| Formula | System | Functional | Remark | Molecular E_ads, negative for exothermic adsorption [eV] |
|---|---|---|---|---|
| dried a-SiO2 substrate with strained Si exposed at the surface and free OH at 1.4 groups/nm² | SnCl4 adsorbed, in-plane cell area 1.45 nm² | optB88-vdW//r2SCAN+rVV10 | not checked against measurements; one patch of a glass that a learned potential made; the slab has a lower form | -0.94 |